Calculated properties

At the DFT-HSE06 level, the (0 1 0) surface of monoclinic ZnSnPSb [Cc] (8.4 Å thick layer) shows an electron affinity (EA) of 4.24 eV. At the MS1 level, an atomically thin sheet of monoclinic CuTeSeCl [P21/c] (thickness 1 layer) shows an electron affinity (EA) of 3.96 eV. At the DFT (LDA) level, an atomically thin sheet of InPbClI2 shows an electron affinity (EA) of 3.76 eV. According to DFT-r2SCAN, the (0 1 0) surface of orthorhombic Sr3SSe2 [Immm] (6.1 Å thick layer) has an electron affinity (EA) of 1.73 eV. At the LAK level, the (11-20) surface of rhombohedral AuCuF6 [R-3] (10.6 Å thick layer) shows an electron affinity (EA) of 8.56 eV. According to DFT-r2SCAN, the (1 0 0) surface of orthorhombic K2TiF5 [Immm] (8.0 Å thick layer) has an electron affinity (EA) of 1.40 eV. According to DFT-HSE06, the (1 1 0) surface of cubic NaBaHgBi [F-43m] (5.7 Å thick layer) has an electron affinity (EA) of 2.22 eV. According to DFT (LDA), the (0 1 0) surface of orthorhombic Ag2GeSTe2 [Cmc21] (10.9 Å thick layer) has an electron affinity (EA) of 4.87 eV. At the DFT-HSE06 level, the (0 0 1) surface of cubic NbSeI [F-43m] (10.7 Å thick layer) shows an electron affinity (EA) of 4.21 eV. According to optB88-vdW, the (001) surface of K5HBr4 [I4/mmm] (16.0 Å film) has an electron affinity (EA) of 0.82 eV. At the DFT (LDA) level, the (0 1 0) surface of orthorhombic VCoNi2Si5 [Imm2] (3.8 Å thick layer) shows an electron affinity (EA) of 4.69 eV. At the DFT-HSE06 level, the (1 1 0) surface of tetragonal SrHN [I4mm] (10.6 Å thick layer) shows an electron affinity (EA) of 1.02 eV.